Computed values

cubic V$_4$Os$_3$Si (Im$\bar{3}$m, no. 229) by r²SCAN → theoretical density 12.30 g/cm3, crystal binding energy relative to isolated atoms 6.24 eV per atom, D(E$_F$) 0.80 per eV per atom